Calculated properties

| crystal | symmetry | system | method | remark | result |
|---|---|---|---|---|---|
| trigonal ordered ZnTe0.8Se0.2 | P3m1, trigonal | F in an interstitial position (F_{i}) | r²SCAN+rVV10 | - | partial atomic volume of a single added F atom 5.0 Å3; net cell magnetic moment change ΔM for one added F atom 0.00 Bohr magnetons |
| HgBiAs | P3m1 | interstitial F | r²SCAN+rVV10 | - | partial atomic volume of a single added F atom 39.7 Å3; net cell magnetic moment change ΔM for one added F atom 0.00 Bohr magnetons |
| orthorhombic HfTi2C3 | Immm, orthorhombic | F in an interstitial position (F_{i}) | DFT (r2SCAN) | with one C atom pushed out of its site | partial atomic volume of a single added F atom 10.1 Å3 |
| orthorhombic Al5Ge | Cmmm, orthorhombic | F in an interstitial position (F_{i}) | DFT-PBEsol | - | partial atomic volume of a single added F atom 14.7 Å3; net cell magnetic moment change ΔM for one added F atom 0.00 Bohr magnetons |
| rhombohedral Hf3MoC4 | R-3m, rhombohedral | F in an interstitial position (F_{i}) | DFT (r2SCAN) | with one C atom pushed out of its site | partial atomic volume of a single added F atom 16.6 Å3 |
| pyrochlore gadolinium ruthenate | - | F in an interstitial position (F_{i}) | DFT (r2SCAN) | - | partial atomic volume of a single added F atom 5.1 Å3; net cell magnetic moment change ΔM for one added F atom 0.90 Bohr magnetons |
| tetragonal Ga2BiP | I-42d, tetragonal | F in an interstitial position (F_{i}) | r²SCAN+rVV10 | - | partial atomic volume of a single added F atom 5.7 Å3; net cell magnetic moment change ΔM for one added F atom 0.00 Bohr magnetons |
| Cu7Si | Fm-3m | interstitial F | DFT (r2SCAN) | - | partial atomic volume of a single added F atom 16.0 Å3; net cell magnetic moment change ΔM for one added F atom 0.00 Bohr magnetons |